At the r2SCANh level, Bi2Ti3O9 (P21/m) (remark: without LO-TO splitting) shows a highest phonon wavenumber at q = 0 (without LO–TO splitting) of 808 cm-1.

At the Meep, on r2SCAN+rVV10 level, cubic perovskite Rh3YB shows a wire-grid polarisation extinction ratio for 365 nm light of 25.7 dB and a wire grid polarizer transmission (365 nm) of 66 %.

At the r2SCAN meta-GGA level, CaTcRuGe2 (I-4m2) shows a computed band gap of 0.0 eV.

According to r2SCAN meta-GGA, InPd2Fe6LaSb24 (R-3) has a magnetic moment of 0.0 Bohr magnetons per atom.